Calculated properties

At the PET-OMat-S (machine-learned potential) level, AlGaInN3 (space group #156) shows a bulk modulus of 153 GPa.

According to MACE-MPA-0 (machine-learned potential), InGaSe3 (space group R32) (on the lattice of InGaS3) has a bulk modulus of 133 GPa.